{"compound": "SrCuBi", "space_group": "P63/mmc", "method": "r2SCAN+rVV10", "K_0 [GPa]": 49}